Computed values

Within r²SCAN, the (010) LaTa3O9 surface (Pnma, no. 62) is found to have a specific surface energy of 1.3 J/m². MgPd3B (Pm-3m, no. 221) was studied in r²SCAN, where its formation energy per atom equals -0.5 eV/atom. Within r²SCAN, the (010) V3Ni13Zn2 surface (Cmmm, no. 65) is found to have a specific surface energy of 1.8 J/m². Within r2SCAN+rVV10, ordered In0.5Al0.5S (I4/mcm, no. 140) is found to have a volume per atom of 23 Å^3/atom. CsZr4O3N3 (P21/m) was studied in r²SCAN, where its calculated bandgap energy equals 0.0 eV. Experiment gives MoO3 (Pnma) a formation enthalpy of -180 kcal/mol. Within r²SCAN, molybdenum trioxide (I41/a, no. 88) is found to have a formation energy per atom of -2.0 eV/atom. ruthenium trioxide (R-3c, no. 167) was studied in r²SCAN, where its theoretical density equals 5.65 g/cm^3, its cohesive energy (E_coh) equals 4.48 eV/atom and its D(EF) equals 0.441 per eV per atom. NiTi(PO4)2 (C2/m) was studied in r2SCAN+U, where its max. atomic moment equals 1.72 μ_B, its Js equals 0.00 T and its energy by which FM order is favored over the best competing order equals -1 meV per magnetic atom. Within PBEsol, Ti6InGa (P-6m2) is found to have a theoretical density of 5.89 g/cm^3, a formation energy with respect to competing phases of 18 meV atom⁻¹ and a D(EF) of 0.71 per eV per atom. Within r2SCAN+rVV10, Ag3F4 (R-3m, no. 166) (remark: the magnetic order is undecided) is found to have a max. atomic moment of 0.18 μ_B, a Js of 0.09 T, a modulus of the electron spin polarization P(EF) of 40 % and an energy by which FM order is favored over the best competing order of 1 meV per magnetic atom. Within r²SCAN, the (210) B2 MgAg surface (Pm-3m, no. 221) is found to have a specific surface energy of 1.1 J/m². Within HSE06, K3Au3Br8 (C2/c, no. 15) is found to have a calculated bandgap energy of 0.8 eV. Within r²SCAN, NaZrIr5Si2 (P4/mmm, no. 123) is found to have a net magnetization of 0.0 μ_B/atom. the (10-3) AsSBr surface (P21/c, no. 14) was studied in r2SCAN+rVV10, where its specific surface energy equals 0.2 J/m². LuHf2ZrN5 (Cmcm, no. 63) was studied in DD-r2SCANH with spin-orbit coupling, where its minimum direct energy gap less the fundamental gap with the dielectric-dependent hybrid DD-r²SCANH equals 0.26 eV. YNiAl (Pnma, no. 62) was studied in PBEsol, where its theoretical density equals 5.49 g/cm^3, its formation energy with respect to competing phases equals -14 meV atom⁻¹ and its D(EF) equals 0.56 per eV per atom.